Simulation summary

When ScRh3O6 (R3) is calculated with a fit to the RPA's screening (on r2SCAN's bands), the reciprocal screening length is 1.47 Å⁻¹. We ran a fit to the RPA's screening (on r2SCAN's bands) on NaZnAsS4 (I-4) and found that its reciprocal screening length is 1.19 Å⁻¹. We ran a fit to the RPA's screening (on r2SCAN's bands) on Zn3BeAl8O16 (P63mc) and found that its reciprocal screening length is 1.46 Å⁻¹. When B2O3 (Imm2) is calculated with a fit to the RPA's screening (on r2SCAN's bands), the reciprocal screening length is 1.58 Å⁻¹. We ran a fit to the RPA's screening (on r2SCAN's bands) on ε-GaSe and found that its reciprocal screening length is 1.20 Å⁻¹. We ran a fit to the RPA's screening (on r2SCAN's bands) on Zn2BeTe2Se (Cmc21) and found that its reciprocal screening length is 1.21 Å⁻¹. When SeO2 (P42/mbc) is calculated with a fit to the RPA's screening (on r2SCAN's bands), the reciprocal screening length is 1.32 Å⁻¹. We ran a fit to the RPA's screening (on r2SCAN's bands) on Be7SiN6 (Pmm2) and found that its reciprocal screening length is 1.50 Å⁻¹. When LiSrVO4 (I-4) is calculated with a fit to the RPA's screening (on r2SCAN's bands), the reciprocal screening length is 1.37 Å⁻¹. We ran a fit to the RPA's screening (on r2SCAN's bands) on rock-salt ZnO (Fm-3m) and found that its reciprocal screening length is 1.49 Å⁻¹. When Sn3P4 (P-43m) is calculated with a fit to the RPA's screening (on r2SCAN's bands), the reciprocal screening length is 1.20 Å⁻¹. When LuBiB15C11N15H26Te3 (P1) is calculated with a fit to the RPA's screening (on r2SCAN's bands), the reciprocal screening length is 1.22 Å⁻¹. When SrTi(BO3)2 (R-3) is calculated with a fit to the RPA's screening (on r2SCAN's bands), the reciprocal screening length is 1.41 Å⁻¹. We ran a fit to the RPA's screening (on r2SCAN's bands) on AgGe2Br5 (C2/m) and found that its reciprocal screening length is 1.18 Å⁻¹. When NaBi3S5 (C2/m) is calculated with a fit to the RPA's screening (on r2SCAN's bands), the reciprocal screening length is 1.19 Å⁻¹. We ran a fit to the RPA's screening (on r2SCAN's bands) on NaCd2AlTe4 (Pmn21) and found that its reciprocal screening length is 1.10 Å⁻¹. When zinc-blende BeTe is calculated with a fit to the RPA's screening (on r2SCAN's bands), the reciprocal screening length is 1.21 Å⁻¹. We ran a fit to the RPA's screening (on r2SCAN's bands) on wurtsalt ZnZrN2 (P3m1) and found that its reciprocal screening length is 1.44 Å⁻¹. We ran a fit to the RPA's screening (on r2SCAN's bands) on BeO (F-43m) and found that its reciprocal screening length is 1.54 Å⁻¹. When wurtz-stannite Cu2MgSiSe4 is calculated with a fit to the RPA's screening (on r2SCAN's bands), the reciprocal screening length is 1.22 Å⁻¹. When SiO2 (Ibam) is calculated with a fit to the RPA's screening (on r2SCAN's bands), the reciprocal screening length is 1.38 Å⁻¹. When BeAl2SiN4 (Pc) is calculated with a fit to the RPA's screening (on r2SCAN's bands), the reciprocal screening length is 1.44 Å⁻¹. When RbSc2F7 (Cmmm) is calculated with a fit to the RPA's screening (on r2SCAN's bands), the reciprocal screening length is 1.43 Å⁻¹. We ran a fit to the RPA's screening (on r2SCAN's bands) on HgAsP3 (P3m1) and found that its reciprocal screening length is 1.22 Å⁻¹. When Li2CaSe2 (P-3m1) is calculated with a fit to the RPA's screening (on r2SCAN's bands), the reciprocal screening length is 1.19 Å⁻¹. We ran a fit to the RPA's screening (on r2SCAN's bands) on BaSrScGaO5 (Cc) and found that its reciprocal screening length is 1.39 Å⁻¹.